When F on O's site next to F on O's site in alpha-Al2O3 (R-3c) (charge +1, spin 1/2, about C2 symmetry, nucleus: O with 4 Al at 1.85 to 2.00 Å, 3.64 Å from the atom with the most spin) is calculated with PBEsol on HSE06 geometries (remark: this charge is never the stable one), the ¹⁷O isotropic hyperfine coupling constant is -17.5 MHz, the anisotropic part b of the ¹⁷O hyperfine interaction (A∥ = a_iso + 2b) is -1.23 MHz, the nuclear quadrupole coupling constant of ¹⁷O is 2.47 MHz and the site spin magnetisation (Voronoi-cell integration) is 0.014 electrons.
When the titanium-yttrium pair (Ti_Hf–Y_Hf) in monoclinic HfO2 (charge 0, spin 1/2, about C1 symmetry, nucleus: O with 3 Hf at 2.16 to 2.19 Å and 1 O at 2.26 Å, with the most spin) is calculated with PBEsol on HSE06 geometries (remark: a lower, rearranged state exists), the ¹⁷O isotropic hyperfine coupling constant is -33.2 MHz, the anisotropic part b of the ¹⁷O hyperfine interaction (A∥ = a_iso + 2b) is -79.7 MHz, the nuclear quadrupole coupling constant of ¹⁷O is -7.37 MHz and the site spin magnetisation (Voronoi-cell integration) is 0.509 electrons.
When tellurium on the oxygen site in monoclinic ZrO2 (P2_1/c) (charge -1, spin 1/2, on the O site with 3 Zr at a mean 2.09 Å, about C1 symmetry, nucleus: O with 4 Zr at 2.11 to 2.28 Å, 2.11 Å from the atom with the most spin) is calculated with DD-PBE0 on HSE06 geometries, the ¹⁷O isotropic hyperfine coupling constant is 1.94 MHz, the anisotropic part b of the ¹⁷O hyperfine interaction (A∥ = a_iso + 2b) is -6.47 MHz, the nuclear quadrupole coupling constant of ¹⁷O is -0.53 MHz and the site spin magnetisation (Voronoi-cell integration) is 0.069 electrons.
When potassium on the gallium site in beta-Ga2O3 (C2/m) (charge +1, spin 3/2, on the Ga site with 4 O at a mean 1.84 Å, about C1 symmetry, nucleus: O with 2 Ga at 1.87 to 1.94 Å and 1 K at 2.35 Å, 3.84 Å from the atom with the most spin) is calculated with PBEsol on HSE06 geometries (remark: a lower, rearranged state exists), the ¹⁷O isotropic hyperfine coupling constant is -15.0 MHz, the anisotropic part b of the ¹⁷O hyperfine interaction (A∥ = a_iso + 2b) is -29.3 MHz, the nuclear quadrupole coupling constant of ¹⁷O is -8.16 MHz and the site spin magnetisation (Voronoi-cell integration) is 0.593 electrons.
When zinc on the hafnium site in ordered Hf0.5Zr0.5O2 (Pc) (polar orthorhombic phase, Hf and Zr in alternate (001) planes, charge -1, spin 1/2, about C1 symmetry, nucleus: O with 2 Zr at 2.05 to 2.14 Å and 1 Hf at 2.15 Å, 2.77 Å from the atom with the most spin) is calculated with DD-PBE0 on HSE06 geometries (remark: this charge is never the stable one), the ¹⁷O isotropic hyperfine coupling constant is -5.23 MHz, the anisotropic part b of the ¹⁷O hyperfine interaction (A∥ = a_iso + 2b) is -4.57 MHz, the nuclear quadrupole coupling constant of ¹⁷O is 2.20 MHz and the site spin magnetisation (Voronoi-cell integration) is 0.024 electrons.
When Re on Zn's site in wurtzite ZnO (P63mc) (charge +2, spin 3/2, about Cs symmetry, nucleus: O with 1 Re at 1.98 Å and 3 Zn at 1.99 to 2.09 Å, 1.98 Å from the atom with the most spin, mean of 2 alike) is calculated with PBEsol on HSE06 geometries (remark: another electronic state than HSE06's), the ¹⁷O isotropic hyperfine coupling constant is -17.4 MHz, the anisotropic part b of the ¹⁷O hyperfine interaction (A∥ = a_iso + 2b) is 3.83 MHz, the nuclear quadrupole coupling constant of ¹⁷O is -3.03 MHz and the site spin magnetisation (Voronoi-cell integration) is 0.138 electrons.
When Cu on Hf's site in HfSiO4 (I41/amd) (charge -2, spin 1/2, about C2v symmetry, nucleus: O with 1 Si at 1.62 Å, 1 Cu at 2.06 Å and 1 Hf at 2.19 Å, 2.06 Å from the atom with the most spin, mean of 2 alike) is calculated with PBEsol on HSE06 geometries, the ¹⁷O isotropic hyperfine coupling constant is -52.1 MHz, the anisotropic part b of the ¹⁷O hyperfine interaction (A∥ = a_iso + 2b) is -10.8 MHz, the nuclear quadrupole coupling constant of ¹⁷O is 3.57 MHz and the site spin magnetisation (Voronoi-cell integration) is 0.066 electrons.